First-principles data

band alignment in DD-RSH-CAM (as a correction to r2SCAN+rVV10) gives the (101) surface of Ca3Ga2N4 (C2/c) (against: water) a band-edge margin for H₂ production at pH 7 with the DD-RSH-CAM functional of 3.84 eV, a VBM depth below the O₂/H₂O level at pH 7 (DD-RSH-CAM) of -1.48 eV and a limiting driving force for water splitting at pH 7 (DD-RSH-CAM) of -1.48 eV.